Calculated properties

With r2SCAN-D4//ωB97X-D3(BJ), we obtain for the gas-phase dissociative electron attachment e⁻ + SiMe4 → SiMe3⁻ + CH3 (remark: not checked against measurements) a thermochemical threshold energy at 0 K of 2.94 eV.